DFT results

Compound & Space group & Case & Theory & Remark & Result \\
\hline
rhombohedral Li2NbO6Ta & R-3 & - & PBE & - & hole eff. mass (directional harmonic avg.) 1.832 m₀; modulus of rigidity (Hill average) 98.51 GPa; Young's modulus (Voigt–Reuss–Hill average) 240.4 GPa; elastic modulus C11 264.5 GPa; elastic modulus C12 50.39 GPa \\
monoclinic CdMg4O6Zn & Cm & - & PBEsol & doubtful & hole eff. mass (directional harmonic avg.) 1.175 m₀ \\
Cd2Zn2TeSe3 & Fmm2 & - & PBE & - & hole eff. mass (directional harmonic avg.) 0.160 m₀; largest normal-mode wavenumber at the simulation cell's Brillouin-zone center 188.6 cm-1; E_mix (ref. CdZnTe2 and CdZnSe2, both P-4m2) 9.484 meV atom⁻¹ \\
tetragonal AlCdGaTe4 & I-4 & - & RPBE+D3 & - & hole eff. mass (directional harmonic avg.) 0.289 m₀ \\
2H-molybdenum ditelluride & - & nanosheet, 3 layers & LDA & - & hole eff. mass (directional harmonic avg.) 1.354 m₀ \\
tetragonal As2HfMg & I-42d & - & TASK & - & hole eff. mass (directional harmonic avg.) 1.541 m₀ \\
cubic F6KNiRb & F-43m & - & PBEsol & doubtful & hole eff. mass (directional harmonic avg.) 9.268 m₀ \\
hexagonal MgSe2Zn & P6_3mc & - & PBE & - & hole eff. mass (directional harmonic avg.) 0.343 m₀; modulus of rigidity (Hill average) 19.80 GPa; Young's modulus (Voigt–Reuss–Hill average) 52.54 GPa; elastic modulus C11 78.62 GPa; elastic modulus C12 39.24 GPa \\
tetragonal GeHfO8SiZr & I-4m2 & - & PBE & - & hole eff. mass (directional harmonic avg.) 2.574 m₀; E_mix (ref. HfZrSi2O8 and HfZrGe2O8, both I-4m2) 9.507 meV atom⁻¹ \\
1T-hafnium disulfide & - & - & LDA & - & hole eff. mass (directional harmonic avg.) 0.622 m₀ \\
tetragonal HfO6Sr2Zr & I4/m & - & PBE & - & hole eff. mass (directional harmonic avg.) 2.266 m₀ \\
HgZn7Se4S4 & Pm & - & GLLB-SC & - & hole eff. mass (directional harmonic avg.) 0.377 m₀ \\